Simulation summary

compound; symmetry; case; measured; method; remark; result
Li3NbSe3Te; R3m; -; -; GGA-PBEsol; -; static relative permittivity 4.7
Ti2WSi2; P4/mbm; -; -; revTPSS; -; mean atomic volume 14.4 Å³/atom
VWCo2Sb2; P-4m2; -; -; MACE-MPA-0 (machine-learned potential); without LO-TO splitting; highest optical phonon frequency at Γ 237 cm-1
LaTa2Ge2; I4/mmm; -; -; GGA-PBEsol; without LO-TO splitting; highest optical phonon frequency at Γ 238 cm-1
B3Al2N3P2; R3m; -; -; HSE; -; calculated band gap 0.00 eV
InGa4P5; R3m; -; -; r²SCAN; without LO-TO splitting; highest optical phonon frequency at Γ 389 cm-1
Zr3GeO8; I-42m; +1.5% shear strain between [001] and [110]; -; r²SCAN; -; "wavenumber of the lowest-lying optical phonon at the Brillouin zone centre (negative if imaginary) 133.5 cm-1; orientationally averaged electronic relative permittivity εr,∞ 4.783; polarization-averaged long-wavelength refractive index 2.187"
chalcopyrite CdGeP2; I-42d; under biaxial strain of -3% in the (110) plane, other dimensions fixed; -; HSE; -; "average nearest-neighbor distance 2.342 Å; shortest bond length from Ge to its first coordination sphere 2.288 Å; longest Ge bond length in the first coordination shell 2.299 Å"
HgIn2Se2; R-3m; -; -; MS2; -; mh* (harmonic average over directions) 0.565 mₑ
CsNa2BiF6; R3; -; -; HSE; -; calculated direct band gap 6.442 eV
KCdP; P-6m2; -; -; DFT-LDA; without LO-TO splitting; highest optical phonon frequency at Γ 308 cm-1
MgAuZn2Se4; I-42m; -1.2% (001) biaxial strain; -; r²SCAN; -; calculated band gap 0.00 eV
Zr2Au3In2; R-3m; -; -; HSE; -; D(E) averaged from about 0.2 eV below to about 0.2 eV above EF 0.509 states/eV per atom
Zn3GeN; Pm-3m; -; -; N12; -; calculated band gap 0.00 eV
B3 MgTe; -; -; MgTe (β, wurtzite, P63mc): static permittivity = 6.1; PBEsol+D3(BJ)-ATM; -; static relative permittivity 7.7
CdPt; P4/mmm; -; -; r²SCAN; doubtful; highest Γ-point phonon frequency of the simulation cell 168.1 cm-1
cubic Cs2NaAlF6; Fm-3m; -1% (001) biaxial strain; -; WC; -; calculated band gap 6.84 eV
ordered KBa0.5Sr0.5I3; R3; -0.5% (0001) biaxial strain; -; GGA-PBEsol; -; calculated band gap 4.10 eV
ordered Hg0.75Zn0.25Se0.25Te0.75; Pmm2; -; -; PET-MAD-S 1.6+D3(BJ) (machine-learned potential); -; wavenumber of the lowest-lying optical phonon at the Brillouin zone centre (negative if imaginary) 22.44 cm-1
CuGaI4; I-4; keeping the CuAlI4 lattice; -; HSE; -; calculated direct band gap 2.938 eV
Sr2CN2BrI; Cm; -; -; GGA-PBEsol; without LO-TO splitting; highest optical phonon frequency at Γ 2009 cm-1
Ag2AuIn; P4/mmm; -; -; HISS; -; calculated band gap 0.00 eV
V3Au2; I4/mmm; -; -; HSE; without LO-TO splitting; highest optical phonon frequency at Γ 326 cm-1
RuAu; P4/nmm; -; -; GGA-PBEsol; -; Debye temperature from elastic constants 298.2 K